Calculated properties

[RPBE ΔSCF on r2SCAN+rVV10 geometries] bare Cu(111) slab, Si atom (bonded to 3 H, and to 2 Cu of the surface; one of 2 alike) of intact adsorbed Si3H8, adsorbed at a surface density of 1.14 × 10¹⁴ per cm² (remark: not checked against measurements; partly dissociated, with a bond stretched by over 18%): binding-energy shift ΔEB of the Si 2p3/2 level from that of Si bound to 3 H and one Si in gaseous Si3H8 after addition of the adsorbate-free surface's work function φ = -1.98 eV
[PBE0-D3(BJ)//ωB97X-D3(BJ)] the gas-phase dissociation BClI2 → BI2 + Cl (remark: not checked against measurements): dissociation energy at 0 K = 4.89 eV
[HSE06 on r2SCAN geometries] low-density non-crystalline InGaZnO4 (mass density 4.75 g/cm³), In atom (bonded to 5 O at 2.03 to 2.38 Å), no defects, quench #4 (remark: such values missed their lab check, which had only other elements; a learned potential made the glass): ¹¹⁵In nuclear quadrupole coupling constant (C_Q) = 246 MHz
[HSE] wurtzite-type GaN with iron substituted on 25% of the cation sites, fully relaxed, single Ga36Fe12N48 SQS, single domain (remark: not checked against measurements; an electronic state is unsure): e33 = 0.78 C/m2, e31 = -0.39 C/m2, e15 = -0.22 C/m2, piezoelectric stress constant e31,f of a clamped thin film = -0.63 C/m2